r²SCAN run on SrAg2GeS3Se (P2) finished: reciprocal of the direction-averaged inverse hole effective mass = 0.423 m₀, E − E(P1 ordering) = 1.277 meV atom⁻¹
r²SCAN run on Cd3HgS4 (Amm2), -0.75% biaxial strain in the (010) plane finished: reciprocal of the direction-averaged inverse hole effective mass = 0.314 m₀, median of the optical transition energies = 5.636 eV, ΔE vs. the undeformed cell = 0.840 meV atom⁻¹, mean biaxial stress (tension positive) = -0.589 GPa
HSEsol run on GeSiO3 (Pm-3m), using the GeTiO3 cell parameters finished: calculated min. direct gap = 3.699 eV, median of the optical transition energies = 6.878 eV
SOGGA run on BaLaPt (P4/nmm) finished: C44 = 3.38 GPa, Poisson's ratio (Voigt–Reuss–Hill average) = 0.396
HSE06 run on AgAu2Pb (Cmc2_1) finished: formation energy from the elements = 0.01 eV per atom
PBEsol run on PdAl2Br4Cl2 (I4/mmm) finished: volume per atom = 24.4 A^3/atom
HSE06 run on Al5PSb4 (R3m), +1% biaxial strain in the (0001) plane finished: volume per atom = 27.9 A^3/atom
rMS-RPBEl run on ZrIr7 (Fm-3m) finished: calculated band gap = 0.00 eV